Calculated properties

Formula  Case  Theory  Remark  Lower bound on log10 of the TiSi2(001):HfO2 uptake-rate ratio at 150 °C  Upper limit of log10 of the uptake rate on TiSi2(001) over that on HfO2 at 150 °C
bare C54-TiSi2(001) substrate against an amorphous HfO2 substrate with 6.7 × 10¹⁴ OH/cm²  initial uptake of tetrakis(dimethylamido)hafnium after the inhibitor 3-hexyne (100 Pa; a layer with a one-molecule gap in each cell wherever it stays), precursor gas at 10 Pa  transition-state theory on r2SCAN+rVV10 (no better than guessing on published processes)  this method missed its lab check on sticking probabilities; first steps on ideal surfaces, not a film's selectivity; one patch of a glass that a learned potential made; the limits are for a further step that takes 1 s or no time; the slab has a lower form; this approach missed its lab check on selectivity; uptake on TiSi2(001) is rough  -4.7  0.0